DFT results

H-covered Ru(0001) at a coverage of 15.9 H atoms/nm², starting from the clean surface, removal of one surface atom as Ru(g), cell area 0.76 nm² / rev-vdW-DF2//r²SCAN+rVV10 (remark: not checked against measurements; an upper bound) / removal energy of the most easily removed site found, with surface species providing any ligands: 8.89 eV
α-cristobalite SiO2(101) with 4.9 single silanols per nm², reaction O-InMe2* + O3 → O-InMe(CH2-OOOH)* (oxidant's insertion; following O-H* + InMe3 → O-InMe2* + CH4; the grafted In is bonded to one O and one OH of the surface), 1.63 nm² cell / r²SCAN+rVV10 / C-O bond length of the newly formed bond in the product: 1.39 Å / H-O bond length of the newly formed bond in the product: 0.98 Å
4H-SiC (P63mc), Ga on Si's site, 4H polytype, charge 0, spin 1/2, on the hexagonal site of Si, about C1 symmetry, nucleus: Si with 4 C at 1.87 to 1.91 Å, 1.87 Å from the atom with the most spin / DD-PBE0 on HSE06 geometries / atomic spin population (Voronoi partitioning): 0.008 electrons
ZnO, H–vacancy complex (Hᵢ–V_Zn), charge 0, spin 1/2, about C1 symmetry, nucleus: O with 4 Zn at 1.95 to 1.99 Å, 3.02 Å from the atom with the most spin / PBEsol on HSE06 geometries / isotropic part of the ¹⁷O hyperfine tensor: -1.38 MHz / axial component of the ¹⁷O hyperfine tensor, (A∥ − A_iso)/2: -6.92 MHz / CQ(¹⁷O): -0.56 MHz / atomic spin population (Voronoi partitioning): 0.041 electrons
bixbyite In2O3 (Ia-3), As on O's site, charge +1, As relaxed off the site, no free-carrier scattering, 1e20 defects/cm³ / r²SCAN + T-matrix and Boltzmann transport (remark: this method missed its lab check on dopants that give free carriers; the defect's scattering is probably a little low) / mean phonon-defect scattering rate at 0.5 THz (force-constant perturbation only): 0.14 ns⁻¹ / mean phonon-defect scattering rate at 1 THz (force-constant perturbation only): 2.5 ns⁻¹ / mean phonon-defect scattering rate at 1.5 THz (force-constant perturbation only): 18 ns⁻¹ / mean phonon-defect scattering rate at 2 THz (force-constant perturbation only): 77 ns⁻¹ / mean phonon-defect scattering rate at 3 THz (force-constant perturbation only): 110 ns⁻¹ / mean phonon-defect scattering rate at 4 THz (force-constant perturbation only): 96 ns⁻¹
beta-Si₃N₄, Pt substituting for Si (Pt_Si), total magnetic moment 0 μB for q = 0 and 1 μB for q = -1 / DFT (r2SCAN) (remark: a lower electronic state was found; other motions may carry the capture; such barriers missed their lab check, and real ones can be far lower) / Marcus electron-capture barrier, q = 0: 2.44 eV
NiAl (Pm-3m), free-standing 0.72 nm thick (100) film, 5 atomic layers, both faces Al-terminated, with 6.1 H atoms/nm² adsorbed in an ordered layer on the top face / PBEsol on rescaled r²SCAN geometries (remark: not checked against measurements) / energy of adsorption per hydrogen atom from 1/2 H₂, negative when bound, neglecting zero-point vibrations: -0.47 eV
decomposition of adsorbed CNH₂ to adsorbed NH₂ and adsorbed atomic carbon on the Mo(110) surface / rev-vdW-DF2 / C–N distance in the transition state, breaking bond: 2.08 Å / TS imaginary mode frequency with a frozen slab (absolute value): 435 1/cm / q_ads(TS), net Bader charge: -1.27 e / ZPE(TS) − ZPE(reactant state): -0.10 eV
SiH₃F(a) → SiH₂F(a) + H(a) on the W(110) facet / harmonic transition-state theory on rev-vdW-DF2 (remark: this method missed its lab check on barriers; it probably has a faster way to split) / base-10 logarithm of the forward reaction rate constant in s⁻¹ at 200 °C: 12.8 / base-10 logarithm of the forward reaction rate constant in s⁻¹ at 300 °C: 12.8 / base-10 logarithm of the forward reaction rate constant in s⁻¹ at 400 °C: 12.8 / log10 of the site-normalized backward rate constant in s⁻¹ at unit coverages, 300 °C: 9.7 / common logarithm of the reaction probability per molecule striking the surface from the gas at 300 °C: 0.0
InGaZnO₄ (amorphous, quench rate = 270 K/ps), O atom (bonded to 2 In, 1 Ga and 1 Zn; 3.55 Å from the defect) at interstitial H (charge +1; as a hydroxyl; nearest metals Zn at 2.5 Å, Zn at 2.5 Å, In at 2.7 Å, Ga at 3.0 Å and Ga at 3.0 Å) / LAK on r²SCAN geometries (remark: such values missed their lab check; a learned potential made the glass) / ¹⁷O quadrupole coupling C_Q (eQV_zz/h): 5.15 MHz
BF* dissociation to B* and F* on the Rh(111) surface / harmonic transition-state theory on RPBE//rev-vdW-DF2 / base-10 logarithm of the forward reaction rate constant in s⁻¹ at 200 °C: -15.5 / base-10 logarithm of the forward reaction rate constant in s⁻¹ at 300 °C: -10.5 / base-10 logarithm of the forward reaction rate constant in s⁻¹ at 400 °C: -7.1 / log10 of the site-normalized backward rate constant in s⁻¹ at unit coverages, 300 °C: 8.6
gas-phase reaction Zr(vinyl)Cl3 → ZrHCl3 + C2H2 / r²SCAN-D4//PBE0-D3(BJ) (remark: not checked against measurements; the saddle lies below the separated products) / enthalpy of activation at 298 K (one step): 176.3 kJ/mol
gas-phase ion-pair formation e⁻ + CF3COMe → CF3CO⁻ + CH3⁺ + e⁻, parent molecule: 1,1,1-trifluoroacetone / PBE0-D3(BJ)//ωB97X-D3(BJ) (remark: not checked against measurements) / thermochemical threshold at 0 K: 12.37 eV
hydroxylated monoclinic HfO2(001), with 7.6 bridging OH per nm², reaction O-H* + AlMe2(OiPr) → O-AlMe(OiPr)* + CH4 (first ligand exchange), simulation cell of area 1.06 nm² / RPBE//r²SCAN+rVV10 (remark: r2SCAN+rVV10 missed its lab check on barriers) / intrinsic activation energy (adsorbed state to transition state): 0.60 eV / ΔETS (vs. separated reactants): -0.13 eV / back-reaction barrier from the surface-bound products: 1.14 eV
InP, B substituting for P (B_P) / DD-RSH-CAM / PL FWHM (300 K, electron capture, initial charge -1): 0.26 eV
MoPt2 (Immm) / r²SCAN + SOC (remark: not checked against measurements; the lattice has imaginary phonons at 295 K in one or more functionals) / specific Sharvin conductance, (001) plane: 0.538 ×10¹⁵ S/m² / specific Sharvin conductance, (100) plane: 1.18 ×10¹⁵ S/m² / specific Sharvin conductance, (010) plane: 0.715 ×10¹⁵ S/m² / specific Sharvin conductance, (110) plane: 1.04 ×10¹⁵ S/m² / specific Sharvin conductance, (101) plane: 1.14 ×10¹⁵ S/m² / specific Sharvin conductance, (011) plane: 0.683 ×10¹⁵ S/m²
(101̄0) surface of AlN with one NH₂ group bound to each outermost aluminum atom and one hydrogen atom to each outermost nitrogen atom, C atom (in C4H10Al; bonded to 2 H, C and Al; one of 2 alike) of the adsorbed product of the step N-H* + AlEt3 → N-AlEt2* + C2H6, coverage = 1.08/nm2 / r²SCAN on r²SCAN+rVV10 geometries (remark: the product may have lower forms) / ground-state Bader charge of C: -0.56 e / net Bader charge of the core-ionized carbon atom, core-hole charge included: -1.28 e / adsorbate Bader electron gain in the core-hole state (overstates charge transfer): 0.14
exchange reaction GeCl₄(g) + AlI₃(g) → GeCl₃I(g) + AlClI₂(g) / transition-state theory with Eckart tunneling on CCSD(T)//ωB97X-D3(BJ) (remark: not checked against measurements; its basis overbinds saddles with such heavy atoms, so the barrier is probably too low) / log10(k∞/cm³ molecule⁻¹ s⁻¹) at 100 °C: -21.3 / log10(k∞/cm³ molecule⁻¹ s⁻¹) at 200 °C: -20.0 / log10(k∞/cm³ molecule⁻¹ s⁻¹) at 300 °C: -19.1 / log10(k∞/cm³ molecule⁻¹ s⁻¹) at 400 °C: -18.5
tellurium-doped tetragonal-phase ZrO₂ (P42/nmc), doping level 12.5% of cation sites, σ = 0, single SQS configuration, Zr₂₈Te₄O₆₄ / DFT (r2SCAN) (remark: the same calculation in r2SCAN+rVV10 missed its lab check; the tetragonal cell has distorted in this method) / total energy difference with respect to the polar Pca2_1 polymorph: 60.7 meV per formula unit
Si, Te–vacancy pair (V_Si–Te_Si), total magnetic moment 1 μB for q = -1 and 0 μB for q = -2 / DD-r²SCAN (remark: it has rearranged away from the named sites; such values missed their lab check) / vertical photoionisation energy for electron release from charge state -2: 0.38 eV / vertical luminescence energy for valence-band hole capture, initial defect charge -2: 0.76 eV
the Σ15 (5-12)[11-2] symmetric tilt grain boundary in rock-salt TiN / r²SCAN + Landauer transport (remark: this method missed its lab check on pure metals' clean boundaries) / AR: 2.37 fΩ m² / mean reflection coefficient for electrons: 74.4 % / Landauer conductance per unit cross-sectional area: 0.3135 ×10¹⁵ S/m²
Σ9 (221)[1-10] symmetric tilt grain boundary in bcc Fe / DFT-PBEsol (remark: not checked against measurements; the boundary has opposed moments; the cleaved cell has opposed moments) / work of separation (W_sep): 4.57 J m⁻²
gaseous SeCl(OEt), name: chloro(ethoxo)selenium / binary-encounter-Bethe (BEB) theory on Hartree-Fock orbitals with an ωB97M-V threshold (remark: not checked against measurements) / total cross section for ionization by electron impact at 70 eV: 13.4 Å² / total cross section for ionization by electron impact at 100 eV: 13.0 Å² / total cross section for ionization by electron impact at 200 eV: 10.3 Å² / total cross section for ionization by electron impact at 500 eV: 6.04 Å² / total cross section for ionization by electron impact at 1000 eV: 3.65 Å²
gaseous Sn(O2CH)2, name: bis(formato)tin / ωB97M-V//ωB97X-D3(BJ) / O 2p contribution to the hole orbital after ionisation without geometry relaxation: 34 % / Sn 5s contribution to the hole orbital after ionisation without geometry relaxation: 32 % / Sn 5p contribution to the hole orbital after ionisation without geometry relaxation: 25 % / H 1s contribution to the hole orbital after ionisation without geometry relaxation: 4 % / r.m.s. radius of the orbital that loses an electron on vertical ionisation: 2.1 Å